Calculated properties

formula	space group	case	functional	result
CaPtAl2	Cmcm	-	DFT-PBE	mass per unit volume 5.97 g/cc; formation energy with respect to competing phases -24 meV/atom; cohesive energy per atom 4.43 eV atom⁻¹; electronic density of states at the Fermi level N(E_F) 0.41 per eV per atom
NdRu2P2	I4/mmm	(001) surface	RPBE	E_ads(H) from RPBE -0.43 eV; *CH3 adsorption energy ΔE from RPBE 0.33 eV; H adsorption energy minus CH3 adsorption energy (RPBE) -0.77 eV